WBe2C2 (P63/mmc), ion: Be, by: vacancy, directions: 1 by r2SCAN (on a learned potential's structures, which DFT didn't relax again where its forces were small, with any size correction from that potential's own relaxations) => Be migration energy Em (vacancy mechanism) 0.84 eV